First-principles data

Task: estimate the DFT (r2SCAN) result for tetragonal Ir₉RuCr₂ in P4/mmm, tetragonal.
Answer: electric field gradient (EFG) Vzz at chromium nuclei -0.08 ×10²¹ V/m², ηQ(Cr) 0.00, abs(CQ) for Cr 0.295 MHz, highest zero-field quadrupole resonance frequency of the Cr nuclei 0.147 MHz, electric field gradient (EFG) Vzz at ruthenium nuclei -0.43 ×10²¹ V/m² and ηQ(Ru) 0.00